Simulation summary

Calculations on the reaction Ru(EtCp)2 → C14H17Ru* + H* (by C-H scission; Ru(EtCp)2 = bis(ethylcyclopentadienyl)ruthenium) at a full inhibitor layer of butylphosphonic acid (bound by BuPO3H2 → PC4H10O3* + ½ H2; 5.4 per nm²), less one molecule per cell, on clean W(110) (1.48 nm² periodic slab model) with rev-vdW-DF2//r²SCAN+rVV10 (remark: not checked against measurements; the reference layer relaxed to a lower form) yield a reaction energy to the adsorbed products, relative to the separated reactants of 1.33 eV.